Computed values

Formula  Symmetry  Theory  Result
GaCuCl4  Pna2_1, no. 33  r2SCAN meta-GGA  ΔE_f -1.11 eV atom⁻¹
LiV2F10·2H2O  P1, no. 1  r2SCAN+U+rVV10  3d-projected electron count per V site in the occupied bands 2.6; centroid of the occupied V 3d PDOS (E_VBM = 0) -5.54 eV; 2p-projected electron count per O site in the occupied bands 5.0; centroid of the occupied O 2p PDOS (E_VBM = 0) -5.25 eV; 1s-projected electron count per H site in the occupied bands 0.3; centroid of the occupied H 1s PDOS (E_VBM = 0) -8.22 eV